DFT results

Pd8AuSe2 (Cm) / r2SCAN meta-GGA / minimum Pd–Se interatomic distance: 2.50 angstrom / minimum Pd–Au interatomic distance: 2.72 angstrom
LaSi10 (P63/mmc) / r2SCAN meta-GGA / smallest silicon–silicon separation d_min: 2.37 angstrom / minimum La–Si interatomic distance: 3.16 angstrom
Ti8C3O3N (R-3m) / r2SCAN meta-GGA / minimum Ti–C interatomic distance: 2.07 angstrom / minimum Ti–N interatomic distance: 2.09 angstrom / minimum Ti–O interatomic distance: 2.18 angstrom
Ra2InZrO6 (Fm-3m) / r2SCAN meta-GGA / minimum Zr–O interatomic distance: 2.10 angstrom / minimum In–O interatomic distance: 2.17 angstrom / minimum Ra–O interatomic distance: 3.02 angstrom
CaRh2In2 (P4/mbm) / r2SCAN meta-GGA / minimum Rh–In interatomic distance: 2.75 angstrom / minimum Ca–Rh interatomic distance: 2.96 angstrom
LaYSc2 (Cmmm) / r2SCAN meta-GGA / minimum La–Sc interatomic distance: 3.41 angstrom / minimum Y–Sc interatomic distance: 3.41 angstrom
BiCu3O2(SeO3)2I (Pmmn) / r²SCAN+U+rVV10 / minimum Se–O interatomic distance: 1.69 angstrom / minimum Cu–O interatomic distance: 1.94 angstrom / minimum Bi–O interatomic distance: 2.26 angstrom / minimum Cu–I interatomic distance: 3.14 angstrom
La3C2I3 (C222_1) / r²SCAN+rVV10 / smallest carbon–carbon separation d_min: 1.39 angstrom / minimum La–C interatomic distance: 2.36 angstrom / minimum La–I interatomic distance: 3.25 angstrom